First-principles data

[r2SCAN+rVV10] Ca2Si(100) with a TaMoN(001) overlayer (remark: this method failed a lab check: work of separation): ideal work of separation (W_sep) = 0.982 J/m²